1. V₂WO₈ (P1), Cm order with 50% unlike pairs: r2SCANh (remark: doubtful: it includes the strain energy of another functional's geometry) energy relative to the Cm ordering with 20% unlike pairs 34.81 meV/atom